{"formula": "missing N atom near the SiO₂-on-Si₃N₄ interface", "case": "site in the amorphous Si₃N₄ film, 3.1 Å off interface 1, CN = 3 (Si)", "xc": "HISS", "remark": "one site in one model; a metastable level in HSE06; a nearby site is lower; a lower state of another sort isn't counted; not converged with the cell's size; the same calculation in HSE06 missed its lab check", "transition level above valence band of amorphous Si3N4 (-2/-3) [eV]": 3.36}